DFT results

compound & case & theory & remark & result \\
\hline
C2* on the Si-terminated hexagonal MoSi2(10-11) surface & - & rev-vdW-DF2 & - & shortest interfacial C–Si bond, adsorbate C to surface Si 1.80 Å; shortest interfacial C–Mo bond, adsorbate C to surface Mo 2.18 Å; d(C–C) in the adsorbate 1.34 Å \\
CH3CH2CH2C/NiSi(111) with mixed Ni/Si termination & - & rev-vdW-DF2 & - & shortest interfacial C–Si bond, adsorbate C to surface Si 1.99 Å; d(C–C) in the adsorbate 1.53 Å \\
surface-bound CH3CH on silicon-terminated C54-TiSi2(111) & - & rev-vdW-DF2 & - & shortest interfacial C–Si bond, adsorbate C to surface Si 1.89 Å; shortest interfacial C–Ti bond, adsorbate C to surface Ti 2.42 Å; shortest interfacial H–Ti bond, adsorbate H to surface Ti 2.02 Å; maximum C-H bond length within the adsorbate 1.14 Å; d(C–C) in the adsorbate 1.53 Å \\
adsorbed CH3NCH on the Si-terminated (111) surface of CoSi2 at a preadsorbed Si coverage of 13.5 atoms nm⁻² & 1.12 nm² cell & rev-vdW-DF2 & the surface itself rearranges & shortest interfacial C–Si bond, adsorbate C to surface Si 1.92 Å; shortest interfacial N–Si bond, adsorbate N to surface Si 1.76 Å; maximum C-H bond length within the adsorbate 1.12 Å; maximum C-N bond length within the adsorbate 1.46 Å \\